With r2SCAN meta-GGA, we obtain for Y2ZnTiO6 [R3] (600 K) a lattice heat conductivity of 2.8 W m-1 K-1, an isotopically pure κ_ph of 2.8 W m-1 K-1, a κ_ph with boundary scattering for 100 nm grains of 2.3 W m-1 K-1, a thermal diffusivity α (lattice only) of 0.86 mm²/s, a volumetric heat capacity at constant volume of 3.24 MJ/(m³ K) and a specific-heat-weighted anharmonic phonon linewidth in percent of frequency of 6.3.
With r²SCAN+rVV10, we obtain for Nd4N2Te3 [Pnma] (600 K) an a-axis lattice thermal conductivity of 0.58 W m-1 K-1, a b-direction phonon thermal conductivity k_ph of 1.0 W m-1 K-1 and a lattice part of the thermal conductivity along c of 0.63 W m-1 K-1.